Simulation summary

Compound, Symmetry, lab value, Method, Remark, Formation energy per atom [eV atom⁻¹]
Si2 Ta1, P4/nmm, Si2 Ta1 (P6222): formation enthalpy = -0.4035 eV/atom, HSE06 hybrid DFT, doubtful: it includes the strain energy of another functional's geometry, -0.40
K2Rb2SeTe, R3m, -, r2SCAN meta-GGA, -, -1.23
In2 Y2 Zr1, Immm, -, LAK, doubtful: it includes the strain energy of another functional's geometry, -0.34
Hf2 S4 Se2 Ti1, P-3m1, -, rVV10, -, -1.44
Ca1 Ru2 Zr2, I4/mmm, -, rev-vdW-DF2, -, -0.20
Au1 Pd5 Ta4, Cmmm, -, PET-OMat-S (machine-learned potential), -, -0.29
Ca3At2I4, P-1, -, LDA+SOC, doubtful: it includes the strain energy of another functional's geometry, -1.71
Ru1 Zn1 Zr2, P4/mmm, -, revTPSS, doubtful: it includes the strain energy of another functional's geometry, -0.45
Cu2 Pt1 Ti1, P4/mmm, -, SevenNet-l3i5 (machine-learned potential), -, -0.34
Al1 S1 Sb1 Zn1, R3m, -, r2SCAN meta-GGA, -, -0.54
K1 P1 Sr1, F-43m, -, vdW-DF2, -, -0.85
Hf1 Mg1 Se3, R-3, -, PBEsol+SOC, -, -1.23